Task: estimate the HSE result for TiSnTe4 (Cmc21).
Answer: calculated smallest direct gap 0.683 eV

Q: What does HSE06+BSE give for trigonal NaCaInF6 (P3, trigonal)?
A: The binding energy of the lowest direct exciton is 1.550 eV, the energy of the lowest bright exciton is 5.625 eV and the refractive index at 589 nm with excitons is 1.618.

Q: What does HSE give for CoPt7 (Fm-3m) (remark: doubtful)?
A: The volume is 14.9 Å³/atom.

Q: What does r²SCAN give for tetragonal Zr6In2N (P4/mmm, tetragonal) (under uniaxial strain of -1% in the [110] direction)?
A: The mean transverse strain is 0.373 %.

Task: estimate the GGA-PBEsol result for Ca2NCl (R-3m) (remark: doubtful).
Answer: hole mass (harmonic mean over directions) 2.306 m_e

Q: What does GGA-PBEsol give for cubic NbCoPtAl (F-43m, cubic)?
A: The reflectance at 589 nm is 44.74 %, the refractive index at 589 nm is 3.538, the extinction coefficient at 589 nm is 2.240, the refractive index at 193 nm is 1.845 and the extinction coefficient at 193 nm is 2.379.

Task: estimate the PET-OMat-S (machine-learned potential) result for monoclinic Cs2CaMg2Te4 (C2/m, monoclinic) (remark: without LO-TO splitting).
Answer: highest zone-center phonon 280 cm-1

Q: What does BEEF-vdW give for NaLuTe2 (P63/mmc)?
A: The volume is 32.1 Å³/atom.